Zr15PdO32 in P1, (111) surface; DFT (r2SCAN); specific surface energy: 1.36 J/m^2
Tl3BO3 in P63/m; DFT (r2SCAN); r2SCAN high-frequency relative permittivity: 5.78
Al2GaSb3 in Cc; derived from a search for surface states (r²SCAN) (remark: may differ on a face or cut of like energy); semi-local surface gap normalised to the bulk value, Eg,surf/Eg,bulk: 68 %
Ti4TaN4 in I4/m, (310) surface; DFT (r2SCAN) (remark: on (310), next to Ta); energy barrier for H2 dissociation from the molecularly adsorbed state (r²SCAN): 0.21 eV; transition-state energy ETS for dissociative adsorption of H2 (r²SCAN): -0.22 eV
Cd2Si2As3P in C2, (101) surface; r²SCAN+rVV10; specific surface energy: 0.82 J/m^2
Sn3AgTi5 in P63/mcm; r²SCAN+rVV10; K0: 121 GPa
ordered W0.25Mo0.75 in Fm-3m, dilute Ir dopant; DFT (r2SCAN); iridium heat of solution: 0.34 eV; dissolution energy of iridium at saturation: 1.02 eV; Ir solute misfit volume ΔV: -1.5 Å³; binding energy of the iridium–vacancy complex: 0.53 eV
Bi2ZnBa in I4/mmm, (101) surface; DFT-PBEsol; specific surface energy: 0.48 J/m^2
Y2(CN2)3 in R-3c; G0W0 from r²SCAN; quasi-particle gap from single-shot GW: 6.34 eV
Zr3CP in Cmcm; DFT (r2SCAN); heat of formation: -1.17 eV atom⁻¹
Nb4CaBaN8 in P-31m; hybrid DFT (HSE06); calculated VBM–CBM gap: 3.24 eV
Co8Ni8Si32Cl in P4/mmm, no spin; DFT (r2SCAN); heat of formation: -0.26 eV atom⁻¹
Co10Mn4CrSi5 in R-3m; DFT (r2SCAN); heat of formation: -0.46 eV atom⁻¹
Mn4CaSi2 in P42/mnm; DFT (r2SCAN); max. atomic moment: 3.61 Bohr magnetons; magnetization: 0.00 T; magnitude of the spin polarization at the Fermi level: 0.00 %; energy change from FM to the most stable non-FM ordering: -219 meV per magnetic atom
CdMg2S3 in Cmc21; hybrid DFT (HSE06); calculated smallest valence-to-conduction band separation at the same k-point: 3.69 eV; calculated band gap in the presence of spin-orbit coupling: 3.67 eV; crystallographic density Dx: 3.02 g/cm³; energy above the lowest-energy combination of other phases: 8 meV/atom
sulvanite-type NbCu3S4; HSE06 with spin-orbit coupling where it matters, averaged at 300 K, over all directions; average effective mass of holes with the HSE06 hybrid functional: 0.95 m_e